According to HSE06, an iron substitutional on aluminum (FeAl) in aluminum nitride (charge 0, spin 5/2, about C3v symmetry, nucleus: Al with 4 N at 1.88 to 1.90 Å, 3.12 Å from the atom with the most spin, mean of 9 alike) (remark: the isotropic part lacks core polarization) has an isotropic hyperfine parameter a for ²⁷Al of 2.79 MHz and a ²⁷Al anisotropic hyperfine constant b (A∥ = a + 2b) of 0.71 MHz.